1. gaseous Mo(NtBu)2, name: bis(tert-butylimido)molybdenum: ωB97X-D3(BJ) (remark: a ground state's spin is unsure) centre-to-ligand Mo–N distance 1.733 Å, N–Mo–N angle 117 °
2. gaseous Mo(NtBu)2Me2⁺, doublet, cation of: bis(tert-butylimido)dimethylmolybdenum: ωB97X-D3(BJ) centre-to-ligand Mo–N distance 1.736 Å, centre-to-ligand Mo–C distance 2.079 Å, C–Mo–C angle 118 °, C–Mo–N angle 109 °, N–Mo–N angle 101 °
3. gaseous Mo(NtBu)Br⁺, triplet, cation of: bromo(tert-butylimido)molybdenum: ωB97X-D3(BJ) Mo–N distance 1.655 Å, Mo–Br distance 2.353 Å, Br–Mo–N angle 108 °
4. gaseous Mo(NtBu)Me⁻, triplet, anion of: (tert-butylimido)(methyl)molybdenum: ωB97X-D3(BJ) Mo–N distance 1.743 Å, centre-to-ligand Mo–C distance 2.190 Å, C–Mo–N angle 142 °